Ir3Co (Pmmm), Ru_Co, 12.5% Ru / PBEsol / cell parameter a 2.676 Å / cell length b 3.736 Å / c 5.314 Å / average nearest-neighbor distance at the 12-coordinate dopant site 2.657 Å / ΔV/V (per-atom volumes) 0.589 %
Ca2PtPd3Si4 (C222), Al_Si (site 3 of 3), 1 in 12 / SOGGA (remark: doubtful: it includes the strain energy of another functional's geometry) / ΔE_sub 0.40 eV
A15 Ta3Au (Pm-3n), Cu_Ta, 1 in 24 / HSE06 / density of electronic states g(E) within roughly 0.4 eV on either side of the Fermi level 0.758 states/eV per atom
La8As5S3 (R-3m) / MS1 / density of electronic states g(E) within roughly 0.4 eV on either side of the Fermi level 0.334 states/eV per atom
GeSbTe3 (P21/m), isolated sheet, 2 layers / r2SCAN / workfunction 4.98 eV
IrZnGa4 (I4/mcm), H_i^0, 24-atom cell, from the pure elements / LDA (remark: doubtful: it includes the strain energy of another functional's geometry) / defect formation enthalpy ΔHf 0.05 eV
La6As2P3S (C2/m), V_As^0, 36-atom cell, from the pure elements / rMS-RPBEl (remark: doubtful: it includes the strain energy of another functional's geometry) / defect formation enthalpy ΔHf 3.45 eV
PtGeSb (P21/c) / r2SCAN / density of electronic states g(E) within roughly 0.4 eV on either side of the Fermi level 0.125 states/eV per atom
Y5Ir3 (Cc), Ca_Y (5-fold site), 1 in 20 / r2SCAN / density of electronic states g(E) within roughly 0.4 eV on either side of the Fermi level 0.627 states/eV per atom
ScPbIO6 (P312), I_i^0, 27-atom cell / r2SCAN / largest atomic shift in the host crystal 1.582 Å
BeB2C2 (Pmmn), Al_B (site 3 of 3), 1 in 16 / r2SCAN / cell parameter a 5.509 Å / cell length b 6.129 Å / c 4.747 Å / average nearest-neighbor distance at the 3-coordinate dopant site 1.804 Å / ΔV/V (per-atom volumes) 3.062 %
YRuPdSi2 (I-4m2), Pb substituting for Si, 1 in 10 / HSE06 / ΔE_sub 2.58 eV